SrTa2SO5 (space group Cm)
functional: HSE
atomic volume: 16.0 Å³/atom